Simulation summary

Crystal & Symmetry & System & Theory & Remark & Result \\
\hline
Rb2GeF6 & P63mc & Ba substituting for Rb (site 1 of 2), 1 in 8 & HSE06 & - & calculated widest DOS gap near the Fermi level E$_F$ 4.705 eV; calculated ε(lowest unoccupied) − ε(highest occupied) 1.440 eV \\
Hf1 N2 Ti1 & No. 166 & neutral Ti-on-Hf antisite (TiHf), 28 atoms per supercell, pure elements as reference & r²SCAN+SOC & - & defect formation energy -0.1 eV \\
Al6 In1 P7 & No. 119 & neutral In self-interstitial (In$_\text{i}$), 28 atoms per supercell, pure elements as reference & r²SCAN+D3(BJ) & - & defect formation energy 4.3 eV \\
Ba1 Sb2 Sn1 Zn1 & No. 9 & substitutional Se impurity at the Sb site (SeSb) (8-fold site), 1 of 12 replaced & optPBE-vdW & doubtful: it includes the strain energy of another functional's geometry & substitution energy -0.6 eV \\
S1 Te4 Zn5 & No. 44 & (100) surface plane, 6.3 Å thick film & r2SCAN & - & E$_{surf}$ 0.3 J/m² \\
Al1 Co3 Zr2 & No. 194 & - & r²SCAN+rVV10 & - & density of states within about 0.4 eV of the Fermi energy 0.861 states/eV per atom \\
Ba3 O9 W2 & No. 167 & substitutional As impurity at the W site (AsW), 1 of 4 replaced & HSE06 & - & calculated widest DOS gap near the Fermi level E$_F$ 4.039 eV; calculated ε(lowest unoccupied) − ε(highest occupied) 1.004 eV; net spin magnetization integrated over the cell 1 μ_B; maximum local spin moment 0.262 μ_B \\
O2 Sc1 Y1 & No. 166 & (10$\bar{1}$0) surface plane, 10.2 Å thick film & PBEsol & - & work function 3.1 eV \\
Ag3 Cd2 Cu1 S4 Si2 Te4 & No. 5 & - & PET-OMAD-S+D3(BJ) (machine-learned potential) & - & mean atomic volume 24 Å³/atom \\
Hf3 Pt1 Se8 & No. 12 & free-standing 2D crystal, layer count 2 & HSE06+D3 & - & cleavage energy E$_{cl}$ 0.3 J/m² \\
Al1 Fe1 La2 O6 & No. 87 & neutral missing La atom (VLa), 40-atom supercell & PBEsol & not the ground state; doubtful: the moment doesn't fit the electron count, so bands are partly filled on this k-mesh & net spin magnetization integrated over the cell 16.14 μ_B; maximum local spin moment 3.119 μ_B \\
In2GaP3 & P21 & Pb substituting for In (site 2 of 2), 1 in 8 & mBEEF & doubtful: it includes the strain energy of another functional's geometry & substitution energy 1.6 eV \\
O8 Si3 Ti1 & No. 156 & - & LDA & doubtful: it includes the strain energy of another functional's geometry & enthalpy of formation -3.1 eV atom⁻¹ \\
Cd1 Sb1 Tl1 & - & thin (010)-oriented layer, approximately 10 Å thick, with Hg on the outermost Tl sites & r2SCAN & - & density of states within about 0.2 eV of the Fermi energy 0.375 states/eV per atom \\
ZrPd6Au2 & C2/m & neutral Pd vacancy (next to 3 Au and 9 Pd), 36-atom cell & r2SCAN & - & average outward displacement of the defect's nearest neighbors -0.024 Å; greatest distance moved by any host atom 0.086 Å \\
Sc2SbAsSTe5 & - & sheet & PET-MAD-S 1.6 (machine-learned potential) & - & alloy formation energy referenced to the corresponding Sc$_2$Sb$_2$STe$_5$ and Sc$_2$As$_2$STe$_5$ sheets 5.502 meV per atom \\